Simulation summary

| Compound | Space group | Case | Theory | Remark | Result |
|---|---|---|---|---|---|
| gaseous MoSCl2 | - | name: dichlorosulfidomolybdenum | binary-encounter-Bethe (BEB) theory on G0W0 levels//ωB97X-D3(BJ) | not checked against measurements | total electron-impact ionization cross section at 10 eV 0.0671 Å²; total electron-impact ionization cross section at 12 eV 0.541 Å²; total electron-impact ionization cross section at 15 eV 2.94 Å²; total electron-impact ionization cross section at 20 eV 6.86 Å²; total electron-impact ionization cross section at 30 eV 11.7 Å²; total electron-impact ionization cross section at 50 eV 15.1 Å² |
| near-interfacial arsenic vacancy in the HfO₂/GaAs(110) system | - | 3.1 Å into the GaAs from interface 1, the upper (110) face of GaAs against HfO₂, site bonded to 4 Ga | HISS | one site in one model; a metastable level in HSE06; the defect moves or rebonds away from this site; the same calculation in HSE06 missed its lab check | transition level above valence band of GaAs (+1/0) 1.01 eV; transition level above valence band of GaAs (0/-1) 0.70 eV; transition level above valence band of GaAs (-1/-2) 1.62 eV |
| an O vacancy with added 2 F near the interface of amorphous Al2O3 on amorphous SiO2 | - | 1.7 Å into the amorphous SiO2 from interface 1 | HISS | one site in one model; includes a wider rearrangement of the stack; not checked against measurements | binding energy (positive if bound) relative to 2 free F atoms (charge +1 before and after) 9.36 eV; binding energy (positive if bound) relative to 2 free F atoms (charge 0 before and after) 11.01 eV; binding energy (positive if bound) relative to 2 free F atoms (Fermi level at mid-gap of amorphous Al2O3) 10.77 eV; binding energy (positive if bound) relative to 2 free F atoms (Fermi level at the CBM of amorphous Al2O3) 11.01 eV |
| the aqueous conversion of [Ce(C6H12NO4)(H2O)4]²⁺ (distorted dodecahedral, doublet, ligand bound by 2 alcohol OH, 1 amine N and 1 carboxyl O, protonated at coordinated alcohol O ×2) to [Ce(C6H12NO4)(H2O)5]²⁺ (capped square antiprismatic, doublet, ligand bound by 2 alcohol OH, 1 amine N and 1 carboxyl O, protonated at coordinated alcohol O ×2) | - | balanced by liquid water; ligand, in any protonation state: bicinate | PBE0-D3(BJ)/SMD//B3LYP-D4 with no outer waters | not checked against measurements | standard Gibbs energy change at 25 °C 4.8 kJ/mol |
| a shorted capacitor of wurtzite Al0.67Sc0.33N (0001) between Pt(111) electrodes | - | 8 cation planes thick, ordered alloy with zigzag chains of the rarer cation, fcc Pt strained to fit the film, abrupt single-domain model, polarized from bottom to top, with one added H atom in the layer of cation plane 2 from the bottom, one per 55 Å², neutral cell | PBEsol with a finer k-mesh on r2SCAN+rVV10 geometries | not checked against measurements | formation energy of the added H (relative to H2 at 0 K, uncorrected) 0.18 eV |
| bare Rh(111) | - | ordered monolayer of the carboxylic acid C12H24O2 (R-COOH → RCOO* + ½ H2, R = undecyl), 4.02 molecules per nm², 1 per cell | rev-vdW-DF2 | this kind of calculation missed its lab check; such tilts were far too large | tilt of the tails from the surface normal 45 degrees |
| c-Si | - | chromium-zinc pair (Crᵢ–Zn_Si), charge -1, spin 5/2, about C3v symmetry, nucleus: Zn with 4 Si at 2.28 to 2.45 Å and 1 Cr at 2.48 Å, part of the defect, 2.48 Å from the atom with the most spin | DD-PBE0 on HSE06 geometries | the isotropic part lacks core polarization | isotropic ⁶⁷Zn hyperfine coupling a -1.24 MHz; axial ⁶⁷Zn hyperfine coupling b (A∥ = a + 2b) -0.10 MHz |
| clean (110) surface of molybdenum | - | band of the wag of CH2 bonded to C and three Mo (mixed with the wag of CH2 bonded to C and two Mo; one mode per cell) at the reacting site after the step Et* → CH2=CH2* + H* (earlier: Et is adsorbed alone), A_cell = 1.1 nm² | r2SCAN+rVV10 | the product may have lower forms | share of the named motion in the band 45 % |
| bare NiAl(110) | - | ordered monolayer of the alcohol C12H26O (R-OH → RO* + ½ H2, R = dodecyl), 4.33 molecules per nm², 1 per cell | r2SCAN+rVV10 on rev-vdW-DF2 geometries | this kind of calculation missed its lab check; such changes were mostly too negative | change in work function on coating -1.99 eV |
| aqueous oxidation of the Si-H bond of Si-H on the dimer of a nine-atom cage cut from Si(100) and capped with H (a cluster model of silicon) by ClO⁻ | - | with 3 extra water molecules treated explicitly, 1 mol L⁻¹ etchant, oxidation via a multistep mechanism | r2SCAN-D4/SMD//B3LYP-D4 | this method missed its lab check; the change with temperature is unreliable; only the oxidant's O transfer was searched, and its Cl transfer may be much faster | log10 of the Eyring rate per bond in s⁻¹ (80 °C, 1 mol/L of etchant) 4.6 |
| gas-phase reaction CpTa(CO)₄ + HCl → TaCl(CO)₄ + cyclopentadiene | - | - | transition-state theory with Eckart tunneling on ωB97M-V//ωB97X-D3(BJ) | this method missed its lab check on rates | log10 of the reaction probability per collision (100 °C, high-pressure limit) -26.3; log10 of the reaction probability per collision (200 °C, high-pressure limit) -21.6; log10 of the reaction probability per collision (300 °C, high-pressure limit) -18.6; log10 of the reaction probability per collision (400 °C, high-pressure limit) -16.4 |
| an extra Ni atom in amorphous MgSiO3 | - | charge 0, mean over cells | DFT-r2SCAN | a learned potential made the glass | Bader charge of Ni (at the start of migration) -0.06 e; net spin moment (at the start of migration) 0.0 μB; distance from Ni to its nearest atom (at the start of migration) 1.85 Å; strain energy of the glass (at the start of migration) 0.65 eV |
| OH-covered wurtzite ZnO(0001) with 5.6 bridging OH groups per nm² | - | reaction O-H* + O-Zn(OH)* → (O)2Zn* + H2O (condensation; following O-H* + ZnMe2 → O-ZnMe* + CH4 and then O-ZnMe* + H2O → O-Zn(OH)* + CH4; the grafted Zn is bonded to one O and one OH of the surface), lateral cell area of 1.08 nm² | ωB97M-V//r2SCAN+rVV10 | not checked against measurements; may be largely strain; the polar slab has an unscreened field | activation barrier 1.31 eV; reverse barrier (from the adsorbed products) 0.02 eV; overall barrier (largest rise from any state to a later one, desorption included) 2.08 eV |
| C2H4 adsorbed on hydroxylated monoclinic HfO2(001), with 7.6 bridging OH per nm² | - | coverage 0.95 per nm², intact | rev-vdW-DF2//r2SCAN+rVV10 | not checked against measurements | adsorption energy (negative if bound) -0.32 eV |
| NbBr₅* on Si-terminated NbSi₂(10-12) precovered with 13.7 Si*/nm² | - | lateral cell area: 1.53 nm² | rev-vdW-DF2 | the surface itself rearranges; the layer has a lower arrangement that the search missed | shortest bond from adsorbate Nb to surface Si 2.64 Å; shortest bond from adsorbate Br to surface Si 2.37 Å; longest Nb-Br bond length within the adsorbate 2.85 Å |
| α-Al₂O₃ | R-3c | ruthenium substitutional on aluminum (Ru_Al), charge 0, spin 1/2, about C3 symmetry, nucleus: Al with 6 O at 1.85 to 1.99 Å, 3.54 Å from the atom with the most spin, mean of 3 alike | DD-PBE0 on HSE06 geometries | - | quadrupole coupling eQVzz/h of ²⁷Al -3.24 MHz; net spin on the atom (in its Voronoi cell) 0.001 electrons |